Simulation summary

HSE06 gives the W–Sc complex (W(Hf)–Sc(Hf)) in monoclinic hafnium oxide in P21/c (charge +2, spin 1/2, about C1 symmetry, nucleus: Hf with 7 O at 2.03 to 2.20 Å, 2.14 Å from the atom with the most spin) (remark: the isotropic part lacks core polarization) an isotropic hyperfine coupling constant of ¹⁷⁷Hf of -18.6 MHz and a ¹⁷⁷Hf dipolar HFC A_dip (A∥ = A_iso + 2A_dip) of -0.80 MHz.